{"formula": "added oxygen atom in amorphous Ta₃₉Al₁₄N₄₇", "case": "in one cell, at the highest saddle of the easiest endless path, with nearby atoms Ta 2.01, Ta 2.03, Ta 2.11, Ta 2.45 Å away, without zero-point energy", "xc": "PBEsol on rescaled r²SCAN geometries", "remark": "not checked against measurements; a lower path may have been missed; for H in metallic glasses such barriers are mostly above the measured ones; a learned potential made the glass", "activation energy Q_p for permeation from gaseous triplet O₂ on a per-atom basis [eV]": -1.64}
{"formula": "added oxygen atom in amorphous Mo₃₆Si₁₈N₄₆", "case": "in one cell, at the highest saddle of the easiest endless path, with nearby atoms Mo 1.91, Mo 1.98, Mo 2.03, Mo 2.04 Å away, without zero-point energy", "xc": "r²SCAN", "remark": "not checked against measurements; the glass itself settled at a saddle, which makes this unsure; for H in metallic glasses such barriers are mostly above the measured ones; a learned potential made the glass", "activation energy Q_p for permeation from gaseous triplet O₂ on a per-atom basis [eV]": -0.31}
{"formula": "added chlorine atom in amorphous Mo₂C", "case": "in one cell, at the highest saddle of the easiest endless path, with nearby atoms Mo 2.25, Mo 2.30, Mo 2.32, Mo 2.38, C 2.56, Mo 2.72, Mo 2.86 Å away, without zero-point energy", "xc": "RPBE on rescaled r²SCAN geometries", "remark": "not checked against measurements; for H in metallic glasses such barriers are mostly above the measured ones; a learned potential made the glass", "energy barrier to permeation per permeating atom measured from gas-phase Cl₂ [eV]": 4.30}
{"formula": "added boron atom in amorphous WN", "case": "mean over cells, without zero-point energy", "xc": "r²SCAN", "remark": "not checked against measurements; one hop may have a higher saddle; an unconverged hop may be higher; for H in metallic glasses such barriers are mostly above the measured ones; a learned potential made the glass", "activation energy of permeation per atom, relative to α-rhombohedral B [eV]": 2.14}